First-principles data

At the the relaxation of a second structure type (r²SCAN) level, α-AgGaO2 [R-3m] shows a DFT band gap change on transformation to the chalcopyrite structure of -0.65 eV and a volumetric change ΔV/V upon conversion to the chalcopyrite-type phase of 13.0 %.